crystal & space group & method & remark & result \\
\hline
KSiF₅ & R3m & DFT-r2SCAN & - & K0 12 GPa \\
ZnBe₃Se₄ & C2 & derived from a search for surface states (r2SCAN+rVV10) & may differ on a face or cut of like energy & surface band gap as a percentage of the bulk gap at the semi-local level 92 % \\
CaSnTe₂ & R3̄m & G₀W₀@r2SCAN (with r2SCAN's spin-orbit coupling added) & - & theoretical smallest direct gap from G0W0 with spin-orbit coupling 1.49 eV; theoretical ΔEg (direct minus fundamental, SOC-corrected G0W0) 0.00 eV \\
Li₁₇N₆H & P31m & DFT-HSE06 & - & magnetic moment per atom 0.0 μ_B/atom \\
CaCu2Be2Si & Cmmm & DFT-PBEsol & - & K0 107 GPa \\
Bi₃Ge₅BPoO₁₈ & P1 & r2SCANh & - & theoretical band gap 4.1 eV \\
Zr₂TiGeO₈ & I4̄ & DFT-r2SCAN & - & average volume per atom 11 Å³ per atom \\
PtSbAs & Pnma & DFT (LDA) & - & shear modulus G 38 GPa; Young's modulus E 100 GPa \\